First-principles data

HSE06+BSE gives strontium orthostannate (Sr2SnO4) (Cmce) (-3% isotropic strain within the (100) plane) a refractive index at 589 nm including excitonic effects of 2.004. vdW-DF-cx gives CaAg2In (P4/mmm) an average DOS within approximately ±0.2 eV of the Fermi level of 0.463 states/eV per atom, a Hill shear modulus of 22.60 GPa, a Young's modulus E in the Hill approximation of 60.11 GPa, a c11 of 90.03 GPa, a c12 of 37.47 GPa and a c13 of 51.33 GPa. PBEsol+D3 predicts that Ba3CdO4 (Cmmm) (remark: without LO-TO splitting) has a highest phonon wavenumber at q = 0 (without LO–TO splitting) of 450 1/cm. GGA-PBEsol predicts that ordered BaHf0.5Zr0.5N2 (I-4) has a computed E_g^dir of 2.185 eV. SevenNet-l3i5 (machine-learned potential) gives ordered InSb0.75P0.25 (Cm) (under uniaxial strain of +2% in the [001] direction, other dimensions fixed) a total energy per atom referenced to zero strain of 2.728 meV/atom and a tension-positive uniaxial stress of 1.284 GPa. GGA-PBEsol predicts that V2HfN (P4/nmm) (same cell size and shape as TiV2N) has a minimum optical phonon frequency ω_min at the Γ point (imaginary modes negative) of 56.10 1/cm. HLE17 gives Ga3NAs2 (Imm2) an average DOS within approximately ±0.2 eV of the Fermi level of 0.023 states/eV per atom. r²SCAN predicts that MgHg2ZnSe4 (P-42m) has an electron effective mass m* of 0.08 m_0. r²SCAN gives Hf4AlC2Se (P-6m2) a computed electronic band gap of 0.00 eV. r²SCAN gives ordered Sc3Ag2Al0.5In0.5 (I4/mmm) (same cell size and shape as Sc6Cu4AlIn) a minimum optical phonon frequency ω_min at the Γ point (imaginary modes negative) of 63.37 1/cm. r2SCAN+D3(BJ)-ATM+SOC gives PtPdK4S4 (Cm) (remark: doubtful) a hole effective mass m_h* harmonically averaged over directions of 1.490 m_0. N12 gives VGeSb (I4mm) a minimum optical phonon frequency ω_min at the Γ point (imaginary modes negative) of 153.2 1/cm.